| Crystal | Symmetry | Case | Theory | Remark | Total magnetic moment per atom [μB/atom] | observed |
|---|---|---|---|---|---|---|
| USi | Pnma | (010) surface plane, 7.0 Å film | LDA | - | 0.20 | - |
| GaMn2W | P4/mmm | (110) surface plane, 8.4 Å film | r2SCAN | - | 1.33 | - |
| Sn2Cu2La3 | Immm | (100) surface plane, 8.8 Å film | r2SCAN | - | 0.16 | - |
| CuNiCo4 | P3m1 | (11-20) surface plane, 3.7 Å film | HSE06 | doubtful: the run may have ended in a false, metastable or unconverged electronic or spin state | 1.54 | - |
| CsNdS2 | R-3m | - | PBEsol | - | 0.75 | - |
| Sc2Co2Zn | - | (100) film, about 10 Å thick (on the ordered crystal's own axes), with Mn for the outermost Co | PBEsol | - | 0.41 | - |
| KNaEuNbO5 | P4/nmm | (100) surface, 8.5 Å film | PBEsol | - | 0.67 | - |
| Cu2Au6Ag2Mn | C2/m | - | r2SCAN | - | 0.40 | - |
| IrCs4SO3 | Cm | - | PBEsol | - | 0.11 | - |
| Fe3Ni3Pt8In2 | Fmm2 | - | LDA | - | 0.79 | - |
| NdSeF | P4/nmm | (100) surface, 8.0 Å film | PBEsol | - | 1.00 | - |
| NiRh2Ge | Fm-3m | (110) surface plane, 8.3 Å film | HSE06 | doubtful: the cells may be in different spin or electronic states, so their differences needn't come from the stated change | 0.50 | - |
| Mn2FePtNi4 | P-1 | - | HLE17 | - | 1.62 | - |
| Ru3HfBa4O12 | R-3m | - | r2SCAN | - | 0.20 | - |
| UO2Br | Cmcm | - | HSE06+D3(BJ) | - | 0.25 | - |
| ferropseudobrookite (Ti2FeO5) | - | (001) surface plane, 15.0 Å film | HISS | - | 0.50 | - |
| PtFeSc2 | P4/mmm | (110) surface plane, 9.0 Å film | PBEsol+SOC | - | 0.42 | - |
| BaNd2CoO5 | Immm | - | PBEsol | - | 0.88 | - |
| VCl2I | Cmcm | - | HSE06 | - | 0.50 | - |
| MnAg3F7 | Cm | (010) surface plane, 10.6 Å film | PBEsol | - | 0.27 | - |
| Co2Fe | C2/m | (001) surface plane, 15.8 Å film | PBEsol | - | 2.04 | - |
| ZnCo2Y | R3m | - | r2SCAN | - | 0.71 | - |
| AlAu2Ti | - | thin film exposing the (110) face, about 9 Å thick | r2SCAN | - | 0.33 | - |
| GaFe2Cr | F-43m | - | PBEsol | doubtful | 0.60 | GaFe2Cr (L2_1, Fm-3m): saturation moment per atom 0.65 μB |